a-InGaZnO4 model prepared by cooling at 270 K/ps, O atom (bonded to 2 In and 1 Ga; 2.64 Å from the defect) at interstitial H (charge +1; as a hydroxyl; nearest metals Zn at 2.6 Å, Zn at 2.6 Å, Zn at 2.7 Å, In at 2.9 Å and Ga at 3.1 Å) by LAK on r2SCAN geometries (remark: such values missed their lab check; a learned potential made the glass) => ¹⁷O quadrupole coupling constant (C_Q) 4.61 MHz